DFT results

La4ZnGaO (Cmcm) | r2SCAN meta-GGA | modulus of the gallium nuclear quadrupole coupling e²Qq/h 14.2 MHz | highest Ga NQR frequency 7.08 MHz | principal component of the electric field gradient at the oxygen site 2.65 ×10²¹ V/m² | EFG asymmetry parameter η at the O site 0.00 | modulus of the oxygen nuclear quadrupole coupling e²Qq/h 1.64 MHz | highest O NQR frequency 0.493 MHz
orthorhombic LaZn2 (Imma) | r2SCAN meta-GGA | modulus of the zinc nuclear quadrupole coupling e²Qq/h 4.78 MHz | highest Zn NQR frequency 1.40 MHz